rhombohedral AlZnScO4 (R3m, #160), neutral missing O atom (next to 1 Al and 3 Zn), biaxial ε_∥ = -3%, (0001) plane in the ordered lattice's basis, cell size 28 atoms, μ_i at pure-element values; PBEsol; formation enthalpy 3.90 eV